* CoIr3Ti2 (Pmn21, No. 31): DFT-r2SCAN (remark: doubtful: it includes the strain energy of another functional's geometry) energy of mixing ΔE_mix (reference states: TiIr2 and TiCo2, both in space group Pnma) 18.19 meV per atom